DFT results

* methylated amorphous SiO2 (a model of SiOCH), with 2.8 Si-CH3 and 1.4 OH per nm², tetrakis(dimethylamido)hafnium adsorbed on a full inhibitor layer of acetic acid (bound by AcOH + OH* → C2H3O2* + H2O; 0.7 per nm²), 1.45 nm² cell: transition-state theory on ωB97M-V//r2SCAN+rVV10 (remark: not checked against measurements; one patch of a glass that a learned potential made; the slab may have a lower form; with estimated vibrations) Ea(molecular desorption, 250 °C) in the Arrhenius rate law 0.78 eV, log10 k_des (k_des in s⁻¹) for desorption of the intact molecule at 150 °C 9.8, log10 k_des (k_des in s⁻¹) for desorption of the intact molecule at 250 °C 11.6, log10 k_des (k_des in s⁻¹) for desorption of the intact molecule at 350 °C 12.8